First-principles data

Formula, Case, Method, Remark, Result
aqueous-phase silicon–nitrogen bond scission by two HF in silicon nitride modeled as the Si(NH2)F2-N(SiH3)2 cluster, "with 3 extra water molecules treated explicitly, 1 mol L⁻¹ preassembled etchant, via an associative pathway", PBE0-D3(BJ)/SMD//B3LYP-D4, "this method missed its lab check; no saddle was found, so a constrained structure stands in for it", "G_rel of the 1st TS (forming Si–F bond, 25 °C, zero at separated reactants) 38.3 kJ/mol"
C on O's site near the interface of amorphous Al2O3 on bixbyite In2O3(001), 6.2 Å into the bixbyite In2O3 from interface 1, DFT-r2SCAN, one site in one model; includes a wider rearrangement of the stack; an unsure charge correction; its depth differs with its charge; the same calculation in HSE06 missed its lab check, position of the +6/+2 defect level above the bixbyite In2O3 valence band maximum 1.55 eV
amorphous 5:1:3 indium-gallium-zinc oxide, "O atom (bonded to 4 In; to 4 In and 1 Zn without the defect; 3.51 Å from the defect) at an O vacancy holding one H (charge -1; as H on metal; the missing O was bonded to 2 In and 2 Zn; nearest metals In at 1.7 Å, In at 2.0 Å, Zn at 2.3 Å, Zn at 2.9 Å and Ga at 3.6 Å)", LAK on r²SCAN geometries, "such values missed their lab check; a learned potential made the glass; it may ionize in a larger cell; metals trap two of the electrons, and in HSE06 such forms are almost never as stable as charge +1; the sign means little, as η is near 1", ¹⁷O quadrupolar coupling constant C_Q -2.20 MHz
clean anatase TiO2(101), "Cl atom (bonded to Cl) of intact adsorbed Cl2, coverage = 0.86/nm2", r²SCAN ΔSCF on r²SCAN+rVV10 geometries, "its lab check passed, but had no case like this; less sure, as electrons probably drifted into a level that the hole pulls down", "Cl 2p3/2 BE (vs. E_vac of the adsorbate-free surface, one-point calibration to experiment) 206.54 eV"